Simulation summary

[r2SCAN+rVV10] CsPO3 (P21/c): volume = 18.0 Å3/atom
[r²SCAN] hexagonal PuAl3 (P63/mmc, no. 194): volume = 19.2 Å3/atom